When the point defect H$_\text{i}^{×}$ in AgHS in C2/m, monoclinic (simulation box of 24 atoms) is calculated with HSE, the theoretical largest energy gap near the Fermi level is 1.106 eV and the theoretical gap between the highest occupied and lowest unoccupied levels is 0.000 eV.

We ran DFT-LDA on the point defect In$_\text{Zn}$ (site 2 of 2) in ZnBeTe$_{2}$ in Cm, monoclinic (1 in every 8 substituted) and found that its theoretical largest energy gap near the Fermi level is 1.278 eV and its theoretical gap between the highest occupied and lowest unoccupied levels is 0.000 eV.